DFT results

HSE predicts that the (110) facet of tetragonal Ba4CuZn (P4/mmm) (film thickness 11.3 Å) has a DOS within ~0.2 eV of E_F of 0.902 states/eV per atom. r²SCAN predicts that a slab cut parallel to the (100) plane of Ti2Pt2In (slab thickness of about 7 Å, indexed in the ordered cell, Pt atoms nearest the surface replaced with Au) has a DOS within ~0.2 eV of E_F of 1.088 states/eV per atom. r²SCAN gives Nb2Se (P4/nmm) a DOS within ~0.2 eV of E_F of 0.581 states/eV per atom. v2-sregTM predicts that a slab cut parallel to the (001) plane of CsF2 (t ≈ 11 Å, outermost F atoms replaced with Br) (remark: doubtful: the average over energy may be far from the value at the Fermi level itself, and can even change the other way) has a DOS within ~0.2 eV of E_F of 1.519 states/eV per atom. GGA-PBEsol gives hexagonal Hf3O (P6322) a DOS within ~0.2 eV of E_F of 0.553 states/eV per atom. r²SCAN gives a slab cut parallel to the (110) plane of TiRu2Ge (t ≈ 8 Å, outermost Ge atoms replaced with Si) a DOS within ~0.2 eV of E_F of 0.470 states/eV per atom. HSE predicts that orthorhombic ZrTa3Ga2 (Fmm2) has a DOS within ~0.2 eV of E_F of 0.415 states/eV per atom. HSE gives a slab cut parallel to the (010) plane of Ni3AsS (slab thickness of about 13 Å, indexed in the ordered cell, S atoms nearest the surface replaced with Se) a DOS within ~0.2 eV of E_F of 0.471 states/eV per atom.